{"formula": "MoWTa2P4", "sg": "P-6m2, hexagonal", "case": "neutral Ta vacancy defect (VTa), simulation box of 32 atoms", "xc": "PBEsol+DMFT", "largest long-lived d-shell local moment in the paramagnetic state [μ_B]": 0.116, "largest unscreened (instantaneous) d-shell local moment [μ_B]": 1.736}
{"formula": "CuPtFe (010)", "sg": "Imm2, orthorhombic", "case": "9.1-Å-thick slab", "xc": "PBEsol+DMFT", "largest long-lived d-shell local moment in the paramagnetic state [μ_B]": 2.890, "largest unscreened (instantaneous) d-shell local moment [μ_B]": 2.986}
{"formula": "CoTeI", "sg": "Pmmn, orthorhombic", "case": "sheet, 2-layer", "xc": "PBEsol+DMFT", "largest long-lived d-shell local moment in the paramagnetic state [μ_B]": 0.198, "largest unscreened (instantaneous) d-shell local moment [μ_B]": 1.356, "quasiparticle mass enhancement": 1.560}
{"formula": "Pt2CoRu5Al8", "sg": "I4/mmm", "xc": "PBEsol+DMFT", "largest long-lived d-shell local moment in the paramagnetic state [μ_B]": 0.185, "largest unscreened (instantaneous) d-shell local moment [μ_B]": 1.365, "quasiparticle mass enhancement": 1.169}
{"formula": "Rb2P2MnS6", "sg": "P21/c", "case": "(010) surface, 18.3 Å film", "xc": "PBEsol+DMFT", "largest long-lived d-shell local moment in the paramagnetic state [μ_B]": 4.806, "largest unscreened (instantaneous) d-shell local moment [μ_B]": 4.826}
{"formula": "CoFe3P4", "sg": "Pm, monoclinic", "case": "Co-site Mn (MnCo), site fraction 1/4", "xc": "PBEsol+DMFT", "largest long-lived d-shell local moment in the paramagnetic state [μ_B]": 0.680, "largest unscreened (instantaneous) d-shell local moment [μ_B]": 1.902}
{"formula": "Ag2Ni7", "sg": "P-31m, trigonal", "xc": "PBEsol+DMFT", "largest long-lived d-shell local moment in the paramagnetic state [μ_B]": 0.409, "largest unscreened (instantaneous) d-shell local moment [μ_B]": 1.031}
{"formula": "Pb2RuSrO6", "sg": "P21/c, monoclinic", "xc": "PBEsol+DMFT", "largest long-lived d-shell local moment in the paramagnetic state [μ_B]": 1.388, "largest unscreened (instantaneous) d-shell local moment [μ_B]": 2.071}
{"formula": "Pd5Fe", "sg": "Cmmm, orthorhombic", "xc": "PBEsol+DMFT", "largest long-lived d-shell local moment in the paramagnetic state [μ_B]": 3.042, "largest unscreened (instantaneous) d-shell local moment [μ_B]": 3.144}
{"formula": "CrPt5", "case": "(010) film, about 12 Å thick, with Au for the outermost Pt", "xc": "PBEsol+DMFT", "largest long-lived d-shell local moment in the paramagnetic state [μ_B]": 3.808, "largest unscreened (instantaneous) d-shell local moment [μ_B]": 3.988}
{"formula": "SnIrMnTi", "sg": "F-43m, cubic", "xc": "PBEsol+DMFT", "largest long-lived d-shell local moment in the paramagnetic state [μ_B]": 0.309, "largest unscreened (instantaneous) d-shell local moment [μ_B]": 1.883}
{"formula": "VHf2S4Se2", "sg": "C2/m, monoclinic", "xc": "PBEsol+DMFT", "largest long-lived d-shell local moment in the paramagnetic state [μ_B]": 1.152, "largest unscreened (instantaneous) d-shell local moment [μ_B]": 1.935, "quasiparticle mass enhancement": 2.378}
{"formula": "PdLi2Br6", "sg": "P-31m, trigonal", "case": "sheet, 1 ML", "xc": "PBEsol+DMFT", "largest long-lived d-shell local moment in the paramagnetic state [μ_B]": 0.000, "largest unscreened (instantaneous) d-shell local moment [μ_B]": 1.005}
{"formula": "RuAgCsBr5Cl", "sg": "P1, triclinic", "xc": "PBEsol+DMFT", "largest long-lived d-shell local moment in the paramagnetic state [μ_B]": 1.722, "largest unscreened (instantaneous) d-shell local moment [μ_B]": 2.121}
{"formula": "TiCr2NiO6", "sg": "R3, rhombohedral", "case": "Ti-site Bi (BiTi), site fraction 1/4", "xc": "PBEsol+DMFT", "largest long-lived d-shell local moment in the paramagnetic state [μ_B]": 2.907, "largest unscreened (instantaneous) d-shell local moment [μ_B]": 3.057}
{"formula": "GaPtTi (11-20)", "sg": "P63/mmc, hexagonal", "case": "4.4-Å-thick slab", "xc": "PBEsol+DMFT", "largest long-lived d-shell local moment in the paramagnetic state [μ_B]": 0.270, "largest unscreened (instantaneous) d-shell local moment [μ_B]": 1.628, "quasiparticle mass enhancement": 1.199}
{"formula": "ZnCo2Y (11-20)", "sg": "R3m, rhombohedral", "case": "6.0-Å-thick slab", "xc": "PBEsol+DMFT", "largest long-lived d-shell local moment in the paramagnetic state [μ_B]": 0.765, "largest unscreened (instantaneous) d-shell local moment [μ_B]": 1.552, "quasiparticle mass enhancement": 2.032}
{"formula": "Ga3Ti7Hf3Sb3", "sg": "P-62m, hexagonal", "case": "Sb-site As (AsSb), site fraction 1/6", "xc": "PBEsol+DMFT", "largest long-lived d-shell local moment in the paramagnetic state [μ_B]": 0.234, "largest unscreened (instantaneous) d-shell local moment [μ_B]": 1.657}
{"formula": "Pt4Ag4Mn", "sg": "Cm, monoclinic", "xc": "PBEsol+DMFT", "largest long-lived d-shell local moment in the paramagnetic state [μ_B]": 4.022, "largest unscreened (instantaneous) d-shell local moment [μ_B]": 4.112}
{"formula": "ordered FeGa0.2Al0.8", "sg": "P4/mmm, tetragonal", "xc": "PBEsol+DMFT", "largest long-lived d-shell local moment in the paramagnetic state [μ_B]": 0.613, "largest unscreened (instantaneous) d-shell local moment [μ_B]": 1.755, "quasiparticle mass enhancement": 1.744}
{"formula": "Zn4Ag3Co", "sg": "P4/mmm, tetragonal", "xc": "PBEsol+DMFT", "largest long-lived d-shell local moment in the paramagnetic state [μ_B]": 0.211, "largest unscreened (instantaneous) d-shell local moment [μ_B]": 1.348, "quasiparticle mass enhancement": 1.258}
{"formula": "AlCoTi", "sg": "I4mm, tetragonal", "xc": "PBEsol+DMFT", "largest long-lived d-shell local moment in the paramagnetic state [μ_B]": 0.245, "largest unscreened (instantaneous) d-shell local moment [μ_B]": 1.640}
{"formula": "VZrI6", "sg": "P-31m, trigonal", "case": "I-site Br (Br_I), site fraction 1/18", "xc": "PBEsol+DMFT", "remark": "not the ground state", "largest long-lived d-shell local moment in the paramagnetic state [μ_B]": 3.005, "largest unscreened (instantaneous) d-shell local moment [μ_B]": 3.149}
{"formula": "Ga2InPd8", "sg": "Immm, orthorhombic", "xc": "PBEsol+DMFT", "largest long-lived d-shell local moment in the paramagnetic state [μ_B]": 0.019, "largest unscreened (instantaneous) d-shell local moment [μ_B]": 0.700, "quasiparticle mass enhancement": 1.034}
{"formula": "CaMn6As4", "sg": "P-6m2", "xc": "PBEsol+DMFT", "remark": "not the ground state", "largest long-lived d-shell local moment in the paramagnetic state [μ_B]": 3.374, "largest unscreened (instantaneous) d-shell local moment [μ_B]": 3.568}
{"formula": "Pt3Fe3V2", "sg": "Pmmm, orthorhombic", "xc": "PBEsol+DMFT", "largest long-lived d-shell local moment in the paramagnetic state [μ_B]": 1.712, "largest unscreened (instantaneous) d-shell local moment [μ_B]": 2.357}
{"formula": "Pd3Pt12Cr", "sg": "P4/mmm, tetragonal", "case": "Pt-site Fe (FePt) (site 2 of 5), 8.33% Fe-doped", "xc": "PBEsol+DMFT", "largest long-lived d-shell local moment in the paramagnetic state [μ_B]": 3.267, "largest unscreened (instantaneous) d-shell local moment [μ_B]": 3.565}
{"formula": "Pd4Te (001)", "sg": "P-421c, tetragonal", "case": "8.6-Å-thick slab", "xc": "PBEsol+DMFT", "largest long-lived d-shell local moment in the paramagnetic state [μ_B]": 0.055, "largest unscreened (instantaneous) d-shell local moment [μ_B]": 0.669, "quasiparticle mass enhancement": 1.085}
{"formula": "HfV3O8", "sg": "Cm", "case": "neutral V vacancy (site 1 of 3), 36-atom cell", "xc": "PBEsol+DMFT", "largest long-lived d-shell local moment in the paramagnetic state [μ_B]": 1.012, "largest unscreened (instantaneous) d-shell local moment [μ_B]": 1.605}
{"formula": "NiNbGe (100)", "sg": "Pnma, orthorhombic", "case": "6.2-Å-thick slab", "xc": "PBEsol+DMFT", "largest long-lived d-shell local moment in the paramagnetic state [μ_B]": 0.344, "largest unscreened (instantaneous) d-shell local moment [μ_B]": 1.819, "quasiparticle mass enhancement": 1.266}
{"formula": "V4SbSe8", "sg": "I-4m2, tetragonal", "xc": "PBEsol+DMFT", "largest long-lived d-shell local moment in the paramagnetic state [μ_B]": 0.931, "largest unscreened (instantaneous) d-shell local moment [μ_B]": 2.035}
{"formula": "Fe5Si3", "sg": "P63/mcm, hexagonal", "case": "Fe-site Li (LiFe) (15-fold site), site fraction 1/20", "xc": "PBEsol+DMFT", "largest long-lived d-shell local moment in the paramagnetic state [μ_B]": 1.013, "largest unscreened (instantaneous) d-shell local moment [μ_B]": 1.953}